First-principles data

At the rVV10 level, a nanosheet of hafnium diselenide (HfSe2) (space group R-3m) (thickness of 4 layers) shows an E_vac − E_VBM of 5.65 eV. According to r2SCAN+SOC, the MoZnN2(11-20) surface (space group P63mc) (4.3 Å thick) has an E_vac − E_VBM of 4.76 eV. At the HSEsol level, the (11-20) surface of KHBr2 (space group P63/mmc) (10.2 Å film) shows an E_vac − E_VBM of 7.33 eV. At the HSE06 level, the AlIn2As2Sb(100) surface (space group I-4m2) (8.6 Å thick) shows an E_vac − E_VBM of 5.05 eV. At the LDA level, the Cs2Te3(100) surface (space group Immm) (8.8 Å thick) shows an E_vac − E_VBM of 3.53 eV. According to GAM, the (100) surface of CdSnWO6 (space group P42nm) (9.7 Å film) has an E_vac − E_VBM of 7.39 eV. According to r2SCAN+rVV10, a nanosheet of ZrOTe (space group P4/nmm) (1 layer thick) has an E_vac − E_VBM of 5.50 eV. According to HSE06, a nanosheet of RhBiBr6 has an E_vac − E_VBM of 7.25 eV. According to PBEsol, the ordered SnS0.2Se0.8(110) surface (space group I4/mmm) (11.8 Å thick) has an E_vac − E_VBM of 4.12 eV. According to mBEEF, a nanosheet of Pt3TeSe5 (space group R3) (1 layer thick) (remark: doubtful) has an E_vac − E_VBM of 5.98 eV. At the HISS level, a nanosheet of MoWSSe3 (space group P2/m) (thickness of 2 layers) shows an E_vac − E_VBM of 6.02 eV. According to LDA, a nanosheet of cadmium iodide (CdI2) (space group P-3m1) (thickness of 4 layers) has an E_vac − E_VBM of 6.37 eV.